Calculated properties

2H-molybdenum diselenide (P63/mmc) was studied in r2SCAN+rVV10, where its root-mean-square displacement of molybdenum along the c axis at 298 K equals 0.084 Å, its rms displacement of Mo perpendicular to c at 298 K equals 0.065 Å, its root-mean-square displacement of selenium along the c axis at 298 K equals 0.087 Å and its rms displacement of Se perpendicular to c at 298 K equals 0.076 Å. Within r2SCAN+rVV10, Ba3SrS4 (Cmmm) is found to have a square root of the a-axis mean-square displacement of Ba at 298 K of 0.097 Å, a r.m.s. amplitude of vibration of barium parallel to the b axis at 298 K of 0.097 Å, a root-mean-square displacement of barium along the c axis at 298 K of 0.096 Å, a square root of the a-axis mean-square displacement of Sr at 298 K of 0.099 Å, a r.m.s. amplitude of vibration of strontium parallel to the b axis at 298 K of 0.099 Å and a root-mean-square displacement of strontium along the c axis at 298 K of 0.102 Å. scandium(III) sulfide (Sc2S3) (R-3) was studied in r²SCAN, where its root-mean-square displacement of scandium along the c axis at 298 K equals 0.090 Å, its rms displacement of Sc perpendicular to c at 298 K equals 0.086 Å, its root-mean-square displacement of sulfur along the c axis at 298 K equals 0.090 Å and its rms displacement of S perpendicular to c at 298 K equals 0.085 Å. Within r²SCAN, RhMgCuO4 (Imma) is found to have a square root of the a-axis mean-square displacement of Cu at 298 K of 0.062 Å, a r.m.s. amplitude of vibration of copper parallel to the b axis at 298 K of 0.066 Å, a root-mean-square displacement of copper along the c axis at 298 K of 0.065 Å, a square root of the a-axis mean-square displacement of Mg at 298 K of 0.073 Å, a r.m.s. amplitude of vibration of magnesium parallel to the b axis at 298 K of 0.075 Å and a root-mean-square displacement of magnesium along the c axis at 298 K of 0.075 Å. Mg3TeSe2 (Cc) was studied in r2SCAN+rVV10, where its square root of the a-axis mean-square displacement of Se at 298 K equals 0.118 Å, its r.m.s. amplitude of vibration of selenium parallel to the b axis at 298 K equals 0.117 Å and its root-mean-square displacement of selenium along the c axis at 298 K equals 0.121 Å. Within r2SCAN+rVV10, BeLi2SiTe4 (I-4) is found to have a root-mean-square displacement of tellurium along the c axis at 298 K of 0.127 Å and an rms displacement of Te perpendicular to c at 298 K of 0.118 Å. MoWBa2O8 (I-4) was studied in r²SCAN, where its root-mean-square displacement of barium along the c axis at 298 K equals 0.091 Å, its rms displacement of Ba perpendicular to c at 298 K equals 0.100 Å, its root-mean-square displacement of tungsten along the c axis at 298 K equals 0.100 Å, its rms displacement of W perpendicular to c at 298 K equals 0.086 Å, its root-mean-square displacement of molybdenum along the c axis at 298 K equals 0.100 Å and its rms displacement of Mo perpendicular to c at 298 K equals 0.087 Å. Within r²SCAN, Mo3Cs2O10 (C2/c) is found to have a square root of the a-axis mean-square displacement of Cs at 298 K of 0.173 Å, a r.m.s. amplitude of vibration of cesium parallel to the b axis at 298 K of 0.193 Å, a root-mean-square displacement of cesium along the c axis at 298 K of 0.154 Å, a square root of the a-axis mean-square displacement of Mo at 298 K of 0.129 Å, a r.m.s. amplitude of vibration of molybdenum parallel to the b axis at 298 K of 0.164 Å and a root-mean-square displacement of molybdenum along the c axis at 298 K of 0.125 Å. Within r2SCAN+rVV10, Ba6P3O (Cmc21) is found to have a square root of the a-axis mean-square displacement of Ba at 298 K of 0.137 Å, a r.m.s. amplitude of vibration of barium parallel to the b axis at 298 K of 0.133 Å, a root-mean-square displacement of barium along the c axis at 298 K of 0.126 Å, a square root of the a-axis mean-square displacement of P at 298 K of 0.139 Å, a r.m.s. amplitude of vibration of phosphorus parallel to the b axis at 298 K of 0.133 Å and a root-mean-square displacement of phosphorus along the c axis at 298 K of 0.129 Å. Within r²SCAN, magnesium tantalate (MgTa2O6) (P321) is found to have a root-mean-square displacement of magnesium along the c axis at 298 K of 0.077 Å, an rms displacement of Mg perpendicular to c at 298 K of 0.064 Å, a root-mean-square displacement of tantalum along the c axis at 298 K of 0.054 Å, an rms displacement of Ta perpendicular to c at 298 K of 0.055 Å, a root-mean-square displacement of oxygen along the c axis at 298 K of 0.069 Å and an rms displacement of O perpendicular to c at 298 K of 0.069 Å. Within r²SCAN, SnCuBiS4 (Imma) is found to have a square root of the a-axis mean-square displacement of Sn at 298 K of 0.112 Å, a r.m.s. amplitude of vibration of tin parallel to the b axis at 298 K of 0.096 Å, a root-mean-square displacement of tin along the c axis at 298 K of 0.100 Å, a square root of the a-axis mean-square displacement of S at 298 K of 0.104 Å, a r.m.s. amplitude of vibration of sulfur parallel to the b axis at 298 K of 0.097 Å and a root-mean-square displacement of sulfur along the c axis at 298 K of 0.101 Å. PdCa2O4 (Pbam) was studied in r²SCAN, where its square root of the a-axis mean-square displacement of O at 298 K equals 0.075 Å, its r.m.s. amplitude of vibration of oxygen parallel to the b axis at 298 K equals 0.078 Å and its root-mean-square displacement of oxygen along the c axis at 298 K equals 0.071 Å. In3Y9N2 (P-3m1) was studied in r²SCAN, where its root-mean-square displacement of yttrium along the c axis at 298 K equals 0.091 Å, its rms displacement of Y perpendicular to c at 298 K equals 0.090 Å, its root-mean-square displacement of indium along the c axis at 298 K equals 0.090 Å, its rms displacement of In perpendicular to c at 298 K equals 0.090 Å, its root-mean-square displacement of nitrogen along the c axis at 298 K equals 0.084 Å and its rms displacement of N perpendicular to c at 298 K equals 0.082 Å. Within r²SCAN, MgZn2-type Ru2Sc is found to have a root-mean-square displacement of scandium along the c axis at 298 K of 0.082 Å, an rms displacement of Sc perpendicular to c at 298 K of 0.085 Å, a root-mean-square displacement of ruthenium along the c axis at 298 K of 0.070 Å and an rms displacement of Ru perpendicular to c at 298 K of 0.075 Å. Within r²SCAN, sodium orthogermanate (Na4GeO4) (P-1) is found to have a square root of the a-axis mean-square displacement of O at 298 K of 0.101 Å, a r.m.s. amplitude of vibration of oxygen parallel to the b axis at 298 K of 0.101 Å and a root-mean-square displacement of oxygen along the c axis at 298 K of 0.103 Å. Within r²SCAN, Ba3InRhO6 (R-3c) is found to have a root-mean-square displacement of barium along the c axis at 298 K of 0.083 Å, an rms displacement of Ba perpendicular to c at 298 K of 0.078 Å, a root-mean-square displacement of indium along the c axis at 298 K of 0.063 Å, an rms displacement of In perpendicular to c at 298 K of 0.072 Å, a root-mean-square displacement of rhodium along the c axis at 298 K of 0.056 Å and an rms displacement of Rh perpendicular to c at 298 K of 0.062 Å.